compound  space group  case  method  optical constant n of the film at a wavelength of 532 nm  imaginary part of the film's refractive index at 532 nm
Ca3UN4  I4/mmm  gap: own, wavelength: 532, pitch: 239, height: 266  r2SCAN, with independent particles  3.72  0.51
Bi2WO6 (BWO)  Aea2  gap: HSE06, wavelength: 532, pitch: 239, height: 266  r2SCAN with the gap of HSE06, with independent particles  2.44  0.00